Task: estimate the PBEsol+DMFT at 600 K, paramagnetic result for Co1 I1 Se1 (Pmmn).
Answer: DMFT mass enhancement 1.4, Sommerfeld constant per formula unit calculated within DMFT 3.5 mJ/(mol K²), maximum root-mean-square z component of the instantaneous local moment in DMFT 1.36 Bohr magnetons, largest dynamically screened local magnetic moment along a single axis in the paramagnetic phase (DMFT) 0.2 Bohr magnetons and band gap of the paramagnetic state from DMFT 0.0 eV